[HSE06 hybrid DFT] intermetallic LaPdGa in No. 187: ΔH_f = -0.9 eV/atom
[PET-OMat-S (machine-learned potential)] Ru3Ni3GeSi2 in P-62m: bulk modulus = 224 GPa
[HSE12] CdSrAsI in No. 166, nanosheet, 2-layer-thick film: calculated lowest direct band-gap energy E_dir = 1.684 eV, direction-averaged hole mass m_h (harmonic mean) = 0.248 m_0
[HISS] ordered In0.2Al0.8As0.2Sb0.8(11-20) surface in No. 160, 4.3 Å thick: conduction band minimum below the vacuum level = 3.5 eV
[RS-DDH] MnLi2TeO6 in No. 5: calculated maximum bandgap in the neighbourhood of the Fermi energy = 4.190 eV, calculated occupied-unoccupied gap = 4.190 eV, max. atomic spin moment m_s = 2.919 μB
[PBEsol+SOC] TiVN2 in P4/mmm (remark: doubtful: it includes the strain energy of another functional's geometry): mixing energy relative to TiN and VN in the Fm-3m structure = 9.781 meV per atom
[vdW-DF-cx] zirconium niobium nitride ZrNb2N in No. 129: calculated energy gap = 0.0 eV
[BEEF-vdW] VCo3Ni4 in I4/mmm: magnetization M = 0.6 μB/atom
[r2SCAN meta-GGA] intermetallic CuAu3Li16 in No. 87: ΔH_f = -0.2 eV/atom
[HSE12s] Zr2CoS4 in Cm, (010) surface, 3.6 Å film: calculated energy gap = 1.0 eV
[DFT (PBEsol)] MnMo5Ru2C4N4 in P-3m1, far pair: near-Fermi-level density of states (DOS, window half-width ≈ 0.4 eV) = 0.564 states/eV per atom
[DFT (PBEsol)] Ti2NSb in No. 194: V/N = 14 Å^3/atom
[r²SCAN+rVV10] cesium copper oxide CsCu3O2 in No. 164, Mn_Cu center, 1/18 substitution: calculated maximum bandgap in the neighbourhood of the Fermi energy = 0.941 eV, calculated occupied-unoccupied gap = 0.941 eV
[r²SCAN+D3(BJ)] HfZr2S3Se3 in Cm: direction-averaged hole mass m_h (harmonic mean) = 0.304 m_0, mixing energy relative to HfSSe and ZrSSe in the Cm structure = -0.116 meV per atom
[DFT-LDA] CdZn3Se2Te2 in P3m1, (11-20) surface, 8.4 Å film: conduction band minimum below the vacuum level = 4.0 eV
[optB88-vdW] NbZr2CN2(11-20) surface in No. 164, 9.6 Å thick: work function = 3.4 eV
[PET-OMAD-S (machine-learned potential)] potassium gold bromide K2AuBr4 in No. 123: V/N = 33 Å^3/atom
[HSE06 hybrid DFT] intermetallic NbRu3Ni2Al4 in No. 38, v_Nb (q = 0) center, 40-atom supercell, referenced to the pure elements (remark: doubtful: it includes the strain energy of another functional's geometry): E_form = 1.7 eV
[HSE12s] ordered Ga0.5Al0.5P(100) surface in No. 12, 6.4 Å thick: valence band maximum below the vacuum level = 6.1 eV
[r²SCAN+rVV10] Ti2TaNbAl10Hg2 in P4mm, middle pair: near-Fermi-level density of states (DOS, window half-width ≈ 0.4 eV) = 0.498 states/eV per atom
[r²SCAN+rVV10] LaBaNO(11-20) surface in No. 160, 9.4 Å thick: conduction band minimum below the vacuum level = 1.2 eV
[r2SCAN meta-GGA] ordered ScPd4ZnIn0.5Ga1.5 in No. 71: ΔH_f = -0.7 eV/atom
[r2SCAN meta-GGA] intermetallic Sc2RuAl3 in No. 194, Cd_Al center, 5.56% Cd doping (remark: doubtful: the average over energy may be far from the value at the Fermi level itself, and can even change the other way): near-Fermi-level density of states (DOS, window half-width ≈ 0.4 eV) = 0.581 states/eV per atom
[r²SCAN+rVV10+SOC] ruthenium palladium oxide RuPd2O6 in No. 162: near-Fermi-level density of states (DOS, window half-width ≈ 0.4 eV) = 0.366 states/eV per atom, max. atomic spin moment m_s = 1.475 μB, magnitude of the largest atomic orbital magnetic moment = 0.071 μB